Computed values

compound; system; functional; remark; result
InGaZnO4 in the amorphous phase; "Zn atom (bonded to 4 O; 3.38 Å from the defect) at an O vacancy holding two H (charge 0; as two H on metals; the missing O was bonded to 3 In and 1 Zn; nearest metals In at 2.1 Å, In at 2.3 Å, Zn at 2.3 Å, In at 2.4 Å and Zn at 2.9 Å)"; LAK on r2SCAN geometries; "such values missed their lab check; a learned potential made the glass; includes a lasting rearrangement of the glass"; C_Q (e²qQ/h) of ⁶⁷Zn 22.1 MHz
alpha-quartz SiO2; P–vacancy defect pair (P_Si–V_Si), charge 0, spin 1/2, about C1 symmetry, nucleus: Si with 4 O at 1.60 to 1.62 Å, 3.59 Å from the atom with the most spin; PBEsol on HSE06 geometries; the isotropic part lacks core polarization; "isotropic hyperfine interaction with the ²⁹Si nucleus -0.18 MHz; ²⁹Si anisotropic hyperfine parameter b (with A∥ = a + 2b) -0.29 MHz"